{"formula": "Ta₂ZrC₃", "sg": "C2/m", "xc": "SCAN", "density of states within about 0.4 eV of the Fermi level [states/eV per atom]": 0.271}
{"formula": "WGeO₄", "sg": "Pmn2₁", "xc": "PBE", "density of states within about 0.4 eV of the Fermi level [states/eV per atom]": 0.158}